Computed values

| formula | symmetry | method | remark | net magnetization [μ_B/atom] |
|---|---|---|---|---|
| Pr2RhPt3 | P6_3/mmc, hexagonal | DFT (r2SCAN) | 4f moments left out | 0.00 |
| Pa2AlC2 | Cmcm | DFT (r2SCAN) | - | 0.00 |
| Hf4PtSi5 | P2_1/m, monoclinic | DFT (r2SCAN) | - | 0.00 |
| InGaSb4 | P-3m1, trigonal | r2SCAN+rVV10 | - | 0.00 |
| CrWO4 | P-42_1m, tetragonal | r2SCAN+U | - | 0.67 |
| CuCoAuSe3 | R3m | r2SCAN+rVV10 | - | 0.00 |
| Fr2NaInCl6 | Fm-3m | HSEsol | - | 0.00 |
| Mo19O49 | P1, triclinic | r2SCAN+U | the magnetic order is undecided | 0.06 |
| Y3BiO6 | P2_1, monoclinic | r2SCAN+rVV10 | - | 0.00 |
| Ni4SbAs3 | P2_1/m, monoclinic | DFT (r2SCAN) | - | 0.00 |
| Li4Ca2MgSi2N6 | C2/m, monoclinic | DFT (r2SCAN) | - | 0.00 |
| SiB2O5 | P2_1, monoclinic | r2SCAN+rVV10 | - | 0.00 |
| Nb3MnC | Cmcm, orthorhombic | DFT (r2SCAN) | - | 0.00 |
| CuCo3O4 | C2/m, monoclinic | r2SCAN+U | - | 0.00 |
| Ba3LaCuAs4 | Pc, monoclinic | DFT (r2SCAN) | - | 0.00 |
| Mg2HfAs | Pmm2 | r2SCAN+rVV10 | - | 0.00 |
| UReO6 | R32, rhombohedral | r2SCAN+rVV10 | - | 0.00 |
| Zr3Os3Si2B | P-62m, hexagonal | DFT (r2SCAN) | - | 0.00 |
| SmAgUO5 | P2_1/c, monoclinic | DFT (r2SCAN) | 4f moments left out | 0.00 |
| Sn2MoO4 | Pbcn, orthorhombic | r2SCAN+rVV10 | - | 0.00 |
| NbCrP3 | P2_1/m, monoclinic | r2SCAN+rVV10 | - | 0.01 |
| PbZr3O2 | C2/m, monoclinic | r2SCAN+rVV10 | - | 0.00 |
| CaMnO2 | I-42d, tetragonal | DFT (r2SCAN) | - | 0.00 |
| Ba4IrO6(O2) | P2_1/m, monoclinic | DFT (r2SCAN) | - | 0.00 |
| InRuO3 | P-1, triclinic | DFT (r2SCAN) | the magnetic order is undecided | 0.20 |
| Co2RhSb3 | P63/mmc | r2SCAN+rVV10 | the magnetic order is undecided | 0.00 |
| Ag2HfO3 | R3c, rhombohedral | DFT (r2SCAN) | - | 0.00 |
| CuGaSnGeAs4 | I-4, tetragonal | DFT (r2SCAN) | - | 0.00 |
| Ta2VBi | P4/nmm | r2SCAN+rVV10 | - | 0.00 |
| SrC2 | Pmna | DFT (r2SCAN) | - | 0.00 |
| AgZnBSe3 | Pc, monoclinic | r2SCAN+rVV10 | - | 0.00 |
| Li2Mn2CoRhSb2 | P-4m2, tetragonal | DFT (r2SCAN) | the magnetic order is undecided | 1.01 |